Simulation summary

crystal	space group	system	method	remark	result
ZnO (zinc oxide)	-	Si$_{Zn}$–Na$_{Zn}$ center, charge +1, C1 symmetry, local vibrational mode: the highest of 4, mainly a stretch of O-Si	PBEsol at r2SCAN's lattice	its lab check passed, but had no case like this	ν$_{harm}$ 872 cm^-1
(101) surface of α-cristobalite SiO$_{2}$ with 4.9 Q³ silanols/nm²	-	band of the C-C stretch of CH3 bonded to C (mixed with the N-C stretch of CH2 bonded to C and N; rock of CH3 bonded to C; the lower in wavenumber of 2 such; one mode per cell) at the reacting site before the step O-Hf(NEtMe)(OH)2* + H2O → O-Hf(OH)3* + HNEtMe (earlier: Hf(NEtMe)4 binds at O-H and loses NEtMe as HNEtMe, then H2O replaces the grafted group's NEtMe with OH, releasing HNEtMe (twice)), 1.6 nm² surface cell	r2SCAN+rVV10	such values missed their lab check in r2SCAN+rVV10	ν̃_harm 905 cm^-1; harmonic frequency with H replaced by D 743 cm^-1
hydroxylated α-Al$_{2}$O$_{3}$(0001) with a bridging OH density of 15.3 nm⁻²	-	gain peak (mostly the bend of OH bonded to three Al) in the infrared difference spectrum (after less before, reacting groups only, field normal to the surface, 20 cm-1 line width) of the step O-SiMe3* + AlMe3 → O-AlMe2* + SiMe4 (earlier: SiMe3(NMe2) binds at O-H and loses NMe2 as HNMe2), 1.4 nm² surface cell	r2SCAN+rVV10	such values missed their lab check in r2SCAN+rVV10; the product may have lower forms	ν̃_harm 1266 cm^-1
wurtzite AlN	P63mc	Hf on Al's site next to interstitial H, charge 0, Cs symmetry, local vibrational mode: the 2nd highest of 3	PBEsol at r2SCAN's lattice	-	ν$_{harm}$ 1442 cm^-1
β-Si$_{3}$N$_{4}$	P6$_{3}$/m, #176	Ti$_{Si}$–P$_{Si}$ center, charge -2, C1 symmetry, local vibrational mode: the only one found about its light atoms, mostly of atoms other than the defect's P, in a phonon gap	DFT-r2SCAN	its lab check passed, but had no case like this	ν$_{harm}$ 796 cm^-1; harmonic vibrational frequency with one ¹⁴N atom 1.74 Å from the defect's P replaced by ¹⁵N 783 cm^-1
cubic diamond (C)	-	C$_{i}$, charge -1, D2 but nearly D2d symmetry, local vibrational mode: the 2nd highest of 2	DFT-r2SCAN	-	ν$_{harm}$ 1593 cm^-1; harmonic frequency with ¹³C substituted for ¹²C at the defect C atom 1557 cm^-1
OH-terminated amorphous InGaZnO$_{4}$ (6.9 OH nm⁻²)	-	band of the Ga-O stretch of OH bonded to Ga (the lower in wavenumber of 2 such; one mode per cell) at the reacting site before the step O-ZrCl3* + H2O → O-ZrCl2(OH)* + HCl (earlier: ZrCl4 binds at O-H and loses Cl as HCl), 1.2 nm² surface cell	r2SCAN+rVV10	such values missed their lab check in r2SCAN+rVV10; one small patch, and a learned potential made the glass; other bonds also changed, which the equation doesn't show	ν̃_harm 637 cm^-1
pristine Ru(0001)	-	band of the skeletal bend at C bonded to O and Ru (mixed with the skeletal bend at Ru bonded to C and 9 Ru; 2 modes per cell) at the reacting site after the step W(CO)6 → W(CO)5* + CO*, 1.0 nm² surface cell	DFT-PBEsol	such values missed their lab check in r2SCAN+rVV10; the product may have lower forms	intensity-weighted ⟨ν̃_harm⟩ 416 cm^-1